DFT results

formula  symmetry  case  theory  remark  result
am-Ga2O3  -  O atom (bonded to 3 Ga; 2.69 Å from the defect) at interstitial H (charge -1; as a hydroxyl; nearest metals Ga at 2.4 Å, Ga at 2.4 Å, Ga at 2.8 Å, Ga at 3.0 Å and Ga at 3.3 Å)  r²SCAN  such values missed their lab check; a learned potential made the glass; metals trap two of the electrons, and in HSE06 such forms are almost never as stable as charge +1; includes a lasting rearrangement of the glass  quadrupole coupling C_Q of ¹⁷O 5.72 MHz; field-gradient asymmetry η 0.45
non-crystalline In–Ga–Zn oxide with [In]:[Ga]:[Zn] = 4:1:1  -  O atom (bonded to 3 In; 3.18 Å from the defect) at an O vacancy (charge +2; the missing O was bonded to 3 In and 1 Zn; nearest metals Zn at 2.1 Å, In at 2.4 Å, In at 2.7 Å, In at 2.8 Å and Ga at 3.2 Å)  r²SCAN  such values missed their lab check; a learned potential made the glass; includes a lasting rearrangement of the glass  quadrupole coupling C_Q of ¹⁷O 5.96 MHz; field-gradient asymmetry η 0.62
single Ru adatom on a free-standing pristine 1T-TiS2 monolayer  -  -  RPBE on r2SCAN+rVV10 geometries  the same calculation in r2SCAN+rVV10 missed its lab check  binding energy (at its deepest site, against the free atom, positive if bound) 4.65 eV; energy relative to the free atom (at the transition state for passing through) -3.07 eV
acetone adsorbed on bare Ru(0001)  -  coverage 0.99 per nm², intact  rev-vdW-DF2  the same calculation in r2SCAN+rVV10 missed its lab check  adsorption energy (negative if bound) -1.04 eV
WF6 on 2×1-reconstructed Si0.5Ge0.5(100) with both atoms of each dimer capped by one Cl  -  molecular adsorption, coverage 0.82 nm⁻²  rev-vdW-DF2//r2SCAN+rVV10  not checked against measurements; one random arrangement of the alloy  adsorption energy (negative if bound) -0.17 eV
cubic Y2O3  Ia-3, no. 206  oxygen vacancy, overall spin moment 0 μB when the defect charge is +2, 1 μB when it is +1  r²SCAN  such barriers missed their lab check, and real ones can be far lower  Marcus capture barrier (electron capture at charge +2) 0.54 eV
reaction SiH2Cl2* → SiH2Cl* + Cl* on Co/Si-terminated CoSi(100) precovered with 8.5 Cl per nm²  -  supercell area of 1.17 nm²  rev-vdW-DF2  this method missed its lab check on clean surfaces' barriers; the layer rearranges into a higher form than its reference, and a lower one may exist  energy of the transition state relative to the gas-phase reactant 2.34 eV
amorphous InGaZnO4 with a low mass density of 4.75 g cm⁻³  -  Zn atom (bonded to 4 O at 1.91 to 1.99 Å), melt-quench model no. 6, without defects  LAK on r2SCAN geometries  such values missed their lab check; a learned potential made the glass; the sign means little, as η is near 1  quadrupole coupling C_Q of ⁶⁷Zn 18.8 MHz
short-circuited VN(110)/Hf0.5Zr0.5O2(001)/VN(110) capacitor with a ferroelectric Pca2_1 film  -  8 cation planes thick, ordered alloy, rock-salt VN strained to fit the film, single domain, polarization counted from cubic fluorite  r2SCAN+rVV10  not checked against measurements  mean out-of-plane polar cation-anion offset in the bulk 0.29 Å
clean GaN(0001)-2×2 with Ga adatoms  -  neutral O atom on N's site, 1.05 nm² cell  rev-vdW-DF2//r2SCAN+rVV10  r2SCAN+rVV10 missed its lab check; may include the trapping of the dopant's carrier; the polar slab has an unscreened field  segregation energy from the sixth atomic layer to the second atomic layer (negative if favourable) -1.25 eV; segregation energy from the sixth atomic layer to the fourth atomic layer (negative if favourable) -0.23 eV
two-atom system of uncharged Ca and Sb in free space  -  lowest-energy state found, with respect to the isolated atoms  scalar-relativistic ωB97M-V  not checked against measurements  interaction energy (1.2 Å apart) 81.26 eV; interaction energy (1.3 Å apart) 55.89 eV; interaction energy (1.4 Å apart) 38.12 eV; interaction energy (1.5 Å apart) 26.15 eV; interaction energy (1.6 Å apart) 18.08 eV; interaction energy (1.8 Å apart) 8.675 eV
GeSi3  P-4m2  interstitial Zn, an ordered alloy  HSE  a further charge may be stable; a charge may not be stable; a lower state may be missing; this method missed its lab check  highest stable charge 2 e
NiAl  Pm-3m, no. 221  anti-phase boundary on the (110) plane, 1/2[1-11] shift, after a sideways translation away from the ideal geometry  r²SCAN  rough  expansion normal to the fault 0.09 Å
tetragonal (P42/nmc) ZrO2 with Lu on 6.25% of the cation sites and compensating vacancies on 1.56% of the O sites  -  clamped to the polar phase's (111) plane at +2% biaxial strain, in its own lowest orientation, one quasi-random Zr30Lu2O63 cell  r2SCAN+rVV10  the tetragonal cell is distorted, and is tetragonal only on average  effective coordination number of Lu 7.3; mean bond length of Lu 2.289 Å; effective coordination number of Zr 6.4; mean bond length of Zr 2.148 Å; effective coordination number of O 3.3; mean bond length of O 2.155 Å
an extra Mo atom in amorphous Ta50Si20N30  -  relaxed from the largest voids, mean over sites  PBEsol on r2SCAN geometries  not checked against measurements; a learned potential made the glass; the glass settled further at some sites  solution energy (against bulk Mo) 0.10 eV
CaRh2B2  Fddd, no. 70  r2SCAN-relaxed structure, a < b < c  LAK  -  mean Fermi velocity 4.81 ×10⁵ m/s
Hf0.5Zr0.5O2:Al (Pca2₁, 6.25% cation-site substitution, 1.56% of O sites vacant for charge balance)  -  (111) epitaxial film, biaxial strain of +1%, alloy modelled by one Hf15Zr15Al2O63 SQS, spatially uniform switching by oxygen transit through the metal planes, via Pbcm  HSE06 on r2SCAN+rVV10 geometries  -  computed band gap (at the transition state) 4.9 eV
pristine W(110)  -  reaction HfCp(NMe2)3 → C11H22HfN3* + H* (by C-H scission; HfCp(NMe2)3 = (cyclopentadienyl)tris(dimethylamido)hafnium) at a full inhibitor layer of (dimethylamino)trimethylsilane (bound by SiMe3(NMe2) → SiC5H14N* + ½ H2; 2.0 per nm²), surface cell area 1.48 nm²  optB88-vdW//r2SCAN+rVV10  not checked against measurements; the inhibitors move aside, over an unknown barrier  transition-state energy (relative to the separated reactants) 0.47 eV; activation barrier (from the adsorbed state) 1.38 eV; shift of the transition-state energy by the inhibitor (inhibited less uninhibited surface, each at its best site) 2.99 eV; reaction energy (from the separated reactants to the adsorbed products) -0.42 eV
scission of surface-bound COH into surface-bound OH and a carbon adatom on Mo(110)  -  -  rev-vdW-DF2  not checked against measurements  reaction energy (each species adsorbed separately) -1.45 eV
pristine Cu(111)  -  reaction SiMe3(NMe2) → SiMe3* + NMe2* (SiMe3(NMe2) = (dimethylamino)trimethylsilane), surface cell area 0.88 nm²  optB88-vdW//r2SCAN+rVV10  r2SCAN+rVV10 missed its lab check on barriers  activation barrier (from the adsorbed state) 1.89 eV; transition-state energy (relative to the separated reactants) 1.08 eV
chd adsorbed on Al-terminated RuAl(100) precovered with 9.3 Al per nm²  -  1.07 nm² cell, chd: 1,3-cyclohexadiene  RPBE//rev-vdW-DF2  the same calculation in rev-vdW-DF2 missed its lab check on clean surfaces  adsorption energy (negative if bound) -0.42 eV; change in adsorption energy from the clean surface (positive if weaker) 0.30 eV
yttrium and niobium co-doped HfO2, monoclinic P21/c polymorph, 12.5% and 12.5% of cation sites respectively  -  no applied stress, one SQS realization with cell contents Hf24Y4Nb4O64  r2SCAN+rVV10  -  mean static permittivity (at fixed strain) 19.2; lowest principal static permittivity (at fixed strain) 15.4; middle principal static permittivity (at fixed strain) 20.1; highest principal static permittivity (at fixed strain) 22.1
t-PbTiO3(001) (space group P4mm) between TiN(001) electrodes in short circuit  -  16 cation planes thick, ending in TiO2 below and PbO above, rock-salt TiN strained to fit the film, abrupt single-domain model  RPBE on r2SCAN+rVV10 geometries  not checked against measurements; the electrode is strained by up to 8.1%; sensitive to the k-mesh; carriers spilled into the film in r2SCAN+rVV10, so barriers and fields reflect a pinned band edge, not the interface  difference between the polarities in the two interfaces' mean electron barrier (polarized up minus down) 0.08 eV
substoichiometric polar Pca2_1 Hf0.25Zr0.75O2 with uncompensated oxygen vacancies occupying 1.56% of the O sublattice  -  zero external stress, one Zr24Hf8O63 SQS supercell, one domain, index 1 for the long axis and 3 for the polar axis, pointing along P relative to fluorite  r²SCAN  not checked against measurements  elastic constant C44 88 GPa; elastic constant C55 86 GPa; elastic constant C66 125 GPa
Al2O3-covered Si(001)  -  Al atom (bonded to 5 O at 1.79 to 1.98 Å; 7.0 Å into the amorphous Al2O3 from the interface) in a stack  r2SCAN ΔSCF on HSE06 geometries  atoms' shifts narrowly missed their lab check; one small model of the interface; the frozen core made Al's shifts 12% off in test molecules  core-level Al 2p binding-energy shift (relative to the mean line inside the amorphous Al2O3) 0.41 eV
the gas-phase ion-pair formation e⁻ + Hf(CF3)(OMe)3 → Hf(CF3)(OMe)2⁺ (rearranged) + OCH3⁻ + e⁻  -  -  PBE0-D3(BJ)//ωB97X-D3(BJ)  not checked against measurements  thermochemical threshold energy at 0 K 8.80 eV
InP  F-43m, no. 216  Tl replacing In at the coherent twin interface with (111) twin plane, rotation twin boundary, defect charge 0, with respect to the same defect in the bulk  PBEsol on rescaled r2SCAN geometries (VASP)  not checked against measurements  site energy (1.3 Å from the fault's middle towards the anion face, in hexagonal stacking) 0.000 eV; site energy (2.1 Å from the fault's middle towards the cation face, in cubic stacking) 0.009 eV
amorphous In2O3  -  O atom (bonded to 4 In; 3.43 Å from the defect) at interstitial H (charge -1; as a hydroxyl; nearest metals In at 2.7 Å, In at 2.7 Å, In at 2.8 Å, In at 3.0 Å and In at 3.1 Å)  HSE06 on r2SCAN geometries  such values missed their lab check; a learned potential made the glass; it may ionize in a larger cell; metals trap two of the electrons, and in HSE06 such forms are almost never as stable as charge +1  quadrupole coupling C_Q of ¹⁷O 1.68 MHz
Al3Sc  Pm-3m  B migration by the interstitial mechanism, at the highest saddle for diffusion in three dimensions, B next to 4 Al and 2 Sc  r²SCAN  -  Bader charge of B -2.86 e; Bader volume of B 19.9 Å³
non-crystalline In–Ga–Zn oxide with [In]:[Ga]:[Zn] = 1:2:1  -  Zn atom (bonded to 4 O; 2.83 Å from the defect) at interstitial H (charge -1; as H on metal; nearest metals Zn at 1.8 Å, In at 1.9 Å, Zn at 2.8 Å, Ga at 3.0 Å and Zn at 3.2 Å)  r²SCAN  such values missed their lab check; a learned potential made the glass; usually not the lowest form at this charge; includes a lasting rearrangement of the glass  quadrupole coupling C_Q of ⁶⁷Zn -20.8 MHz; field-gradient asymmetry η 0.72
gas-phase GeH2 fragmenting into GeH and atomic hydrogen  -  -  PBE0-D3(BJ)//ωB97X-D3(BJ)  not checked against measurements  bond dissociation energy at 0 K 2.81 eV
adsorbed TaBr2 + adsorbed H → adsorbed TaBr + adsorbed HBr on Al-terminated Al3Ta(110)  -  -  optB88-vdW//rev-vdW-DF2  this method puts whole depositions too far uphill  reaction energy (each species adsorbed separately) 1.83 eV